| formula | system | theory | remark | result |
|---|---|---|---|---|
| amorphous In-Zn oxide (In:Zn = 5:1) | O atom (bonded to 3 In; 3.88 Å from the defect) at interstitial H (charge -1; as H on metal; nearest metals In at 1.9 Å, In at 1.9 Å, Zn at 2.8 Å, Zn at 2.9 Å and In at 3.1 Å) | HSE06 on r2SCAN geometries | such values missed their lab check; a learned potential made the glass; usually not the lowest form at this charge; includes a lasting rearrangement of the glass | quadrupole coupling C_Q of ¹⁷O 5.88 MHz |
| amorphous InGaZnO4 of low density (5.24 g/cm³) | O atom (bonded to 1 In and 2 Ga; 2.86 Å from the defect) at interstitial H (charge -1; as H on metal; nearest metals Zn at 1.6 Å, Zn at 1.7 Å, Ga at 3.0 Å, In at 3.1 Å and Zn at 3.1 Å) | LAK on r2SCAN geometries | such values missed their lab check; a learned potential made the glass; usually not the lowest form at this charge; includes a lasting rearrangement of the glass | quadrupole coupling C_Q of ¹⁷O 5.56 MHz |
| a-In-Ga-O (cation ratio In:Ga = 1:2) | O atom (bonded to 2 In and 1 Ga; to 2 In and 2 Ga without the defect; 3.64 Å from the defect) at an O vacancy (charge 0; the missing O was bonded to 2 In and 1 Ga; nearest metals Ga at 1.6 Å, In at 1.9 Å, In at 2.4 Å, Ga at 3.0 Å and Ga at 3.4 Å) | DFT (r2SCAN) | such values missed their lab check; a learned potential made the glass | quadrupole coupling C_Q of ¹⁷O 5.14 MHz; field-gradient asymmetry η 0.46 |
| amorphous In-Ga-Zn-O (In:Ga:Zn = 2:2:1) | O atom (bonded to 1 In, 1 Ga and 1 Zn; 2.04 Å from the defect) at interstitial H (charge +1; as a hydroxyl; nearest metals Zn at 2.4 Å, Zn at 2.4 Å, In at 2.7 Å, In at 3.4 Å and Ga at 3.5 Å) | LAK on r2SCAN geometries | such values missed their lab check; a learned potential made the glass | quadrupole coupling C_Q of ¹⁷O 4.56 MHz |